Calculated properties

| Compound | Space group | System | Functional | Remark | Isotropic hyperfine constant a<sub>iso</sub> of rhodium-103 [MHz] | Anisotropic ¹⁰³Rh hyperfine constant b (A∥ = a + 2b) [MHz] |
|---|---|---|---|---|---|---|
| beta-Si3N4 | P63/m | Rh on Si's site, charge -2, spin 3/2, about Cs symmetry, nucleus: Rh with 4 N at 2.00 to 2.07 Å, part of the defect and with the most spin | DD-PBE0 on HSE06 geometries | transition-metal guests' couplings missed their lab check; the orbital term is left out, and may be large | 40.7 | -4.32 |
| MgO | Fm-3m | Rh on Mg's site, charge +2, spin 1/2, about D4h symmetry, nucleus: Rh with 6 O at 1.99 to 2.04 Å, part of the defect and with the most spin | HSE | transition-metal guests' couplings missed their lab check; the orbital term is left out, and may be large | 43.3 | 25.1 |
| monoclinic hafnia | P2<sub>1</sub>/c, #14 | rhodium interstitial (Rh<sub>i</sub>), charge +2, spin 1/2, about Ci symmetry, nucleus: Rh with 4 O at 2.00 to 2.01 Å and 2 Hf at 2.57 Å, part of the defect and with the most spin | r2SCAN on HSE06 geometries | transition-metal guests' couplings missed their lab check; the orbital term is left out, and may be large | -91.5 | -16.8 |
| alpha-gallium nitride | - | gallium-site rhodium (Rh<sub>Ga</sub>), charge -1, spin 3/2, about C3v symmetry, nucleus: Rh with 4 N at 2.13 Å, part of the defect and with the most spin | HSE | transition-metal guests' couplings missed their lab check; the orbital term is left out, and may be large | 44.4 | 0.12 |